DFT results

When an O atom (neighbours Ga at 1.82 Å (which has 4 O), Zn at 2.09 Å (5 O), In at 2.15 Å (4 O); 3.84 Å from the defect) at interstitial H (charge -1; as H on metal; nearest metals In at 1.9 Å, In at 2.1 Å, Ga at 3.1 Å, Zn at 3.3 Å and Zn at 3.5 Å) in InGaZnO4 in a low-density amorphous state at 5.24 g/cm³ is calculated with r2SCAN meta-GGA (remark: such values missed their lab check; a learned potential made the glass; usually not the lowest form at this charge), the quadrupole coupling C_Q of ¹⁷O is 3.89 MHz and the field-gradient asymmetry η is 0.74.